First-principles data

crystal	space group	case	functional	remark	result
monoclinic HfO2	P21/c	Ca on Hf's site next to interstitial F, net spin 0 μB at charge -1 and 1 μB at charge -2	r²SCAN	the same atoms are lower as another defect; a lower electronic state was found; it has rearranged away from the named sites; one charge is never the lowest (negative U); from an extrapolated curve; such barriers missed their lab check, and real ones can be far lower	classical capture barrier from the configuration-coordinate curves (electron capture at charge -1) 0.06 eV; Marcus capture barrier (electron capture at charge -1) 0.00 eV
zinc-blende indium monophosphide	-	O_P-Si_In, charge 0, Cs symmetry, local vibrational mode: the 6th highest of 8, in a phonon gap	r²SCAN	its lab check passed, but had no case like this	harmonic wavenumber 251 cm-1; harmonic wavenumber (¹⁸O in place of ¹⁶O at the defect's O) 247 cm-1; harmonic wavenumber (³⁰Si in place of ²⁸Si at the defect's Si) 250 cm-1
In2O3 in the amorphous phase	-	O atom (neighbours In at 2.04 Å (which has 5 O), In at 2.06 Å (6 O), In at 2.07 Å (5 O); 2.57 Å from the defect) at an O vacancy holding one H (charge +1; as H on metal; the missing O was bonded to 4 In; nearest metals In at 2.1 Å, In at 2.1 Å, In at 2.4 Å, In at 2.5 Å and In at 3.5 Å)	r²SCAN	not checked against measurements; a learned potential made the glass; without the cell's charged background, about 0.2 eV higher per unit of positive charge; with the core hole its sign may differ	initial-state O 1s binding-energy shift (relative to its element's mean in the defect-free film) -0.06 eV; initial-state O 1s binding-energy shift (relative to the same atom without the defect) 0.45 eV
otherwise clean Si(111)-2×2 with adatoms	-	band of the Si-Cl stretch of Cl bonded to Si (mixed with the motion of the slab's own bonds; one mode per cell) at the reacting site before the step Cl* + H* → HCl(g) (at an adatom and the nearest rest atom (Si-Cl and Ge-H)), 1.5 nm² cell	rev-vdW-DF2	-	harmonic wavenumber 519 cm-1